Calculated properties

A complex of Ga-site Cu and As-site Se (Cu_Ga–Se_As) in cubic GaAs (defect charge of -1) was studied in DFT (r2SCAN) (remark: such values missed their lab check, which had only other elements; one k-point can split like atoms by about 0.3 eV), where its initial-state Ga 2p binding-energy shift from the perfect crystal (mean over 3 atoms 3.1 Å from the defect's centre) equals 0.12 eV, its initial-state Ga 2p binding-energy shift from the perfect crystal (mean over 6 atoms 4.2 Å from the defect's centre) equals -0.37 eV and its initial-state Ga 2p binding-energy shift from the perfect crystal (mean over 3 atoms 5.0 Å from the defect's centre) equals -0.37 eV.
Within DFT (r2SCAN), a Zn atom (bonded to 3 O; to 4 O without the defect; 1.62 Å from the defect) at an O vacancy (charge 0; the missing O was bonded to 1 In and 2 Zn; nearest metals Zn at 1.6 Å, Zn at 1.6 Å, In at 1.9 Å, Zn at 3.3 Å and Zn at 3.4 Å) in amorphous In-Zn oxide (In:Zn = 1:2) (remark: such values missed their lab check; a learned potential made the glass) is found to have a quadrupole coupling C_Q of ⁶⁷Zn of 29.8 MHz and a field-gradient asymmetry η of 0.01.